{"compound": "HfO2", "space_group": "P42/nmc", "method": "DFT (LDA)", "ΔE vs. fluorite phase [meV/atom]": -18.17}